Simulation summary

cubic Y2O3 in Ia-3, nitrogen at the oxygen position adjacent to nitrogen at the oxygen position, charge +1, spin 1/2, about C2 symmetry, nucleus: O with 4 Y at 2.21 to 2.34 Å, 3.07 Å from the atom with the most spin, mean of 2 alike
functional: HSE06
¹⁷O principal hyperfine coupling constant (smallest in magnitude): 0.23 MHz
¹⁷O HFC principal value Aii (second largest in magnitude): 0.71 MHz
¹⁷O principal hyperfine coupling constant (largest in magnitude): 0.85 MHz
core contribution to the ¹⁷O Fermi contact term: -0.09 MHz

MgF2(110), reaction Mg* + 2 F* + 2 PEt3(g) → Mg vacancy + MgF2(PEt3)2(g) at a top Mg atom (originally bonded to 5 F), 1.58 nm² cell
functional: r2SCAN+rVV10
remark: not checked against measurements
net reaction energy per atom removed: 4.01 eV

insertion MoO2Br2(g) + SiHCl(g) → MoO2(SiHBrCl)Br(g)
functional: ωB97X-D3(BJ)
first reactant's reacting Mo–Br bond length: 2.38 Å
Mayer bond order (MBO) of the reactive Mo–Br bond in the first reactant: 1.03
Hirshfeld stockholder charge of the first reactant's molybdenum atom: 0.83 e

4H-SiC, beryllium at the silicon position adjacent to oxygen at an interstitial site, 4H polytype, charge -1, spin 1/2, on the quasi-cubic site of Si, about Cs symmetry, nucleus: C with 3 Si at 1.85 to 1.87 Å and 1 Be at 1.92 Å, 3.06 Å from the atom with the most spin
functional: HSE06
smallest-magnitude principal component of the carbon-13 HFC tensor: 25.3 MHz
intermediate-magnitude principal value of the ¹³C hyperfine tensor: 25.6 MHz
A(¹³C) principal value (largest in magnitude): 34.0 MHz
part of the ¹³C hyperfine constant a_iso due to core-electron spin polarization: -2.37 MHz